First-principles data

1. YAlN$_{2}$ in Pm, no. 6: PET-OMat-S (machine-learned potential) (remark: without LO-TO splitting) top optical phonon 676 cm⁻¹
2. TaNbC in P$\bar{3}$m1, no. 164, +1.5% biaxial strain parallel to (11$\bar{2}$0), zero out-of-plane strain: DFT-PBE (remark: without LO-TO splitting) top optical phonon 617 cm⁻¹